DFT results

r²SCAN run on titanium disilicide (TiSi2) [Fddd], O diffusing interstitially, a shortest and c longest, highest-energy transition state for migration within the (010) plane, O with 2 Si and 1 Ti neighbors finished: closest O-Si contact = 1.67 angstrom, closest O-Ti contact = 1.90 angstrom, separation of the oxygen atom from the closest ideal O-neighboring silicon lattice site = 1.01 angstrom, O jump distance = 1.59 angstrom